compound, functional, ideal work of separation [J/m²], shortest distance across the interface [Å], interface dipole Δ [eV]
SrF₂ (110) (Fm3̄m)/CsPbCl₃ (110) (Pm3̄m) interface, r²SCAN+rVV10, 0.409, 2.67, -1.47
InP (110) (F4̄3m)/GaSb (110) (F4̄3m) interface, r²SCAN+rVV10, 1.52, 2.37, 0.0833